DFT (PBE) predicts that a (001) surface slab of nickel monosilicide (NiSi) (thickness ~8 Å, Al replacing the outermost Si atoms) has a work function Φ of 3.97 eV.
DFT (PBE) gives the (110) surface plane of fluorite-type cobalt disilicide (Fm-3m) (9.4 Å slab) a work function Φ of 4.68 eV. When CoSi2 (Fm-3m) is measured, the work function is 4.4 eV (approximate mid-value of reported values).
r2SCAN+rVV10 gives the (100) surface of CaPd2P2 (I4/mmm) (8.2 Å film) a work function Φ of 4.15 eV.
PBE+D3(BJ) gives a two-dimensional structure of VPt3Se8 (P-3m1) (2 monolayers) a work function Φ of 5.19 eV.
DFT (PBEsol) gives a (0001) surface slab of Al3Ni2 (thickness ~10 Å, Ti replacing the outermost Al atoms) a work function Φ of 2.63 eV.
DFT (PBEsol) predicts that the As_Te defect (6-fold site) in a sheet of Sb2SeTe2 (dopant: As, 12.5%) (remark: doubtful) has a work function Φ of 5.37 eV.
DFT (PBE) predicts that the (110) surface plane of MnCrGe2 (Fm-3m) (4.1 Å slab) has a work function Φ of 4.75 eV.
r2SCAN meta-GGA gives the (100) surface plane of PdAg3 (I4/mmm) (10.3 Å slab) a work function Φ of 4.45 eV.
DFT (PBEsol) gives the (110) surface plane of NaCl-type lanthanum antimonide (11.4 Å slab) a work function Φ of 3.59 eV.
WC gives the (001) surface of rock-salt InN (Fm-3m) (7.0 Å film) a work function Φ of 4.35 eV.
DFT-LDA gives a (001) surface slab of magnesium oxide (MgO) (thickness ~8 Å, Cu replacing the outermost Mg atoms) a work function Φ of 5.67 eV.
r2SCAN meta-GGA predicts that a sheet of InAlSTe2 (remark: doubtful) has a work function Φ of 5.59 eV.